crystal, case, method, remark, result
(2×2)-O_hcp/Ru(0001) at θ_O = 0.25, "Ru atom (in C9H9O3Ru; bonded to 7 C) of the adsorbed product of the step Ru(dmbd)(CO)3 → C9H9O3Ru* + H* (Ru(dmbd)(CO)3 dissociates at a C-H bond of one of the diene's methyls; dmbd = 2,3-dimethylbutadiene), adsorbed at an areal density of 0.99/nm²", r²SCAN ΔSCF on r²SCAN+rVV10 geometries, "its lab check passed, but had no case like this; the product may have lower forms; less sure for a transition metal in a compound", "core-level Ru 3d5/2 binding energy (from the Fermi level, calibrated to one measured line) 280.89 eV; core-level Ru 3d5/2 binding-energy shift (relative to the substrate's own line) 0.89 eV; initial-state part of the Ru 3d5/2 shift (relative to the substrate's own line) 0.44 eV; final-state (screening) part of the Ru 3d5/2 shift (relative to the substrate's own line) 0.45 eV"
clean RuAl(110), "surface Ru atom (bonded to 6 Al and 4 Ru, and to F of the adsorbate; level with the adsorbate-free surface's top heavy atom) beside intact adsorbed WF6, adsorbed at an areal density of 1.00/nm²", RPBE ΔSCF on r²SCAN+rVV10 geometries, "its lab check passed, but had no case like this; partly dissociated, with a bond stretched by over 18%; its calibration, in a metal, may not carry over; at best metastable, as a reacted form is lower", "core-level Ru 3d5/2 binding energy (from the Fermi level, calibrated to one measured line) 278.67 eV"